Within r²SCAN, a self-trapped hole center in the peroxide configuration (q = +2) in amorphous In-Ga-Zn oxide (3:1:2 cation ratio) (charge +2, as a peroxide ion, with O bonded to Ga at 1.96 Å, In at 2.36 Å, and O bonded to Zn at 2.17 Å, In at 2.26 Å) (remark: a learned potential made the glass) is found to have an oxygen–oxygen bond length of 1.497 Å, a harmonic wavenumber of the highest localised defect vibration (host immobilised) of 838 cm^-1 and a ⟨q_Bader⟩ of those O atoms of -0.71 e.
Within r²SCAN with HSE06 band edges, a chromium interstitial defect (Crᵢ) in N₂OSi₂ (Cmc2₁, orthorhombic) (remark: a lower state may be missing; an unsure finite-size correction) is found to have an E_ZPL (electron capture, initial charge +2) of 4.46 eV, a Franck-Condon shift dFC for capture of an electron by a center of charge +2 of 1.47 eV, a ⟨ħω⟩ (e⁻ capture, initial q = +2) of 61 meV, a Huang–Rhys factor S (lower bound, electron capture, q = +2) of 24.2, a classical barrier for nonradiative electron capture in the +2 charge state of 1.52 eV and a full width at half maximum of the emission band at room temperature for electron capture at charge +2 of 0.77 eV.
Within r²SCAN-D4//ωB97X-D3(BJ), the gas-phase electron-impact dissociative ionization e + IrCl₂Br₂ → IrClBr₂⁺ + Cl + 2e (remark: not checked against measurements; a ground state's spin is unsure) is found to have an Eth (thermochemical, 0 K) of 11.39 eV.
Nb-substituted Si site in an a-SiO₂ stack with Mo(110) electrodes on both sides and 1.8 more O per square nanometre (2.6 Å from the electrode's outer plane at interface 1, at a site bonded to 4 O, 8.9×10¹³ per cm²) was studied in LAK (remark: one site in one model), where its number of electrons the electrode gains from the defect, from Bader analysis equals -0.25 and its Bader charge of the Nb atom equals 2.13 e.
Si_Ni–V_Ni defect complex in NiSi (Pnma, orthorhombic) was studied in RPBE (remark: not checked against measurements), where its Eb (Ni vacancy and Si on Ni's site, energy released on pairing) equals 0.25 eV.
Within PBEsol (partly with r²SCAN force constants) + T-matrix and Boltzmann transport, Pb on Si's site in 4H-SiC (P63mc) (4H polytype, hexagonal (h) Si site, neutral, 1e20 defects/cm³) (remark: the same calculation in r2SCAN missed its lab check; from a small supercell, whose images affect the defect strongly) is found to have an avg. phonon-defect scattering rate (ΔM only, f = 2 THz) of 6.1 ns⁻¹, an avg. phonon-defect scattering rate (ΔM only, f = 3 THz) of 100 ns⁻¹, an avg. phonon-defect scattering rate (ΔM only, f = 4 THz) of 810 ns⁻¹, an avg. phonon-defect scattering rate (ΔM only, f = 6 THz) of 100 ns⁻¹, an avg. phonon-defect scattering rate (ΔM only, f = 8 THz) of 59 ns⁻¹ and an avg. phonon-defect scattering rate (ΔM only, f = 12 THz) of 68 ns⁻¹.
A Zn atom (bonded to 4 O; 3.36 Å from the defect) at an O vacancy (charge 0; the missing O was bonded to 1 Ga and 2 Zn; nearest metals Ga at 1.6 Å, Zn at 1.6 Å, Zn at 1.7 Å, Zn at 3.2 Å and Ga at 3.3 Å) in amorphous Ga-Zn-O with Ga:Zn = 1:5 was studied in LAK on r²SCAN geometries (remark: such values missed their lab check; a learned potential made the glass), where its C_Q(⁶⁷Zn) equals -30.0 MHz.
Within PBEsol ΔSCF on r²SCAN+rVV10 geometries, a C atom (bonded to 3 H and S) of intact adsorbed MeSH on bare CoSi2(111), ending in a Si-Co-Si trilayer (coverage 0.91 per nm²) (remark: not checked against measurements) is found to have a core-level C 1s binding-energy shift (relative to C bonded to 3 H and S in gaseous MeSH, after adding the adsorbate-free surface's work function) of -1.63 eV.
A nitrogen interstitial defect (Nᵢ) in 2H-S₂W (with the pure elements as reservoirs) was studied in rev-vdW-DF2 with HSE06 band edges (remark: a lower state may be missing; not checked against measurements), where its defect formation energy E^f for a mid-gap Fermi level equals 2.25 eV and its q minimizing the formation energy E_f(q) at EF = Eg/2 above the VBM equals -1 e.
CHOH(ads) → CH(ads) + OH(ads) on mixed-terminated (Al/Rh) RhAl(110) was studied in harmonic transition-state theory on r²SCAN+rVV10//rev-vdW-DF2 (remark: the same calculation in rev-vdW-DF2 missed its lab check on barriers), where its decadic logarithm of the forward rate coefficient in s⁻¹ at 200 °C equals 9.6, its decadic logarithm of the forward rate coefficient in s⁻¹ at 300 °C equals 10.1, its decadic logarithm of the forward rate coefficient in s⁻¹ at 400 °C equals 10.5 and its log₁₀(k_−1/s⁻¹), reverse step, per site with θ = 1 for each reacting adsorbate, T = 300 °C equals 3.8.
Within HSE06+D3(BJ), interstitial hydrogen close to the interface of a-HfO₂ on 1L MoS₂ (0.2 Å into the amorphous HfO2 from interface 1, bonded to 1 O at charge +1, bonded to 1 Hf at charge -1) (remark: one site in one model) is found to have a net magnetic moment (spin only) in charge state -1 of 0.00 Bohr magnetons, a minimum bond length at the H atom (H–Hf bond), charge state -1 of 1.917 Å and a Q(H) from IAO analysis, charge state -1 of -0.38 e.
Within PBE0-D3(BJ)//ωB97X-D3(BJ), the gas-phase dissociative ionization e⁻ + IrCp(C2H4)(CO) → IrCp(CO) + C2H4⁺ + 2 e⁻ (remark: not checked against measurements; a ground state's spin is unsure) is found to have an Eth (thermochemical, 0 K) of 12.92 eV.
the reaction Ru(cymene)(tmm)* → Ru(cyclo[C(CH(CH3)2)CHCHC(CH2)CHCH])(tmm)* + H* on Ru(0001) (cymene: p-cymene, tmm: trimethylenemethane) was studied in RPBE//rev-vdW-DF2 (remark: this method puts whole depositions too far uphill), where its ΔE of reaction with adsorbates at infinite separation equals -2.26 eV.
Within BEEF-vdW on rev-vdW-DF2 geometries, an ordered monolayer of the alcohol C12H26O (R-OH → RO* + ½ H2, R = dodecyl) on adsorbate-free Mo(110) surface (3.58 molecules per nm², 1 per cell) (remark: not checked against measurements) is found to have a grafting energy per molecule from the vapour onto the ungrafted surface (favourable when negative) of -2.18 eV and a bare-substrate work function of 4.79 eV.
the gas-phase silylation InF3 + Si2H6 → In(SiH3)F2 + SiH3F was studied in ωB97M-V//ωB97X-D3(BJ) (remark: not checked against measurements), where its heat of reaction ΔH at 298 K equals -151.3 kJ/mol, its Gibbs free energy of reaction at 100 °C and 1 bar equals -154.4 kJ/mol, its Gibbs free energy of reaction at 200 °C and 1 bar equals -154.5 kJ/mol, its Gibbs free energy of reaction at 300 °C and 1 bar equals -154.5 kJ/mol and its Gibbs free energy of reaction at 400 °C and 1 bar equals -154.3 kJ/mol.
N trapped at a vacancy of Ti in TiAl3 (I4/mmm) was studied in RPBE on rescaled r²SCAN geometries (remark: not checked against measurements), where its log₁₀ cv for 50% N trapping at 100 °C (cv in vacancies per host atom) equals -2.5, its log₁₀ cv for 50% N trapping at 400 °C (cv in vacancies per host atom) equals -1.8 and its log₁₀ cv for 50% N trapping at 800 °C (cv in vacancies per host atom) equals -1.5.